First-principles data

According to DFT (LDA), Sn₂Ti₂S₅Te₃ (Pm, No. 6) (remark: doubtful: the average over energy may be far from the value at the Fermi level itself, and can even change the other way) has a density of states within about 0.4 eV of the Fermi level of 0.371 states/eV per atom.
According to DFT (LDA), the PdIr (112̄0) surface (R3̄m, No. 166) (9.5 Å thick film) has a calculated band gap of 0.00 eV.
According to RPBE, the rutile stannic oxide (100) surface (7.2 Å thick film) has a calculated band gap of 1.19 eV. In experiments on bulk SnO2 (tetragonal, P42/mnm), the band gap is 3.6 eV.
At the PBEsol+SOC level, B2 AuLu (Pm3̄m, No. 221) shows a density of states within about 0.4 eV of the Fermi level of 0.533 states/eV per atom.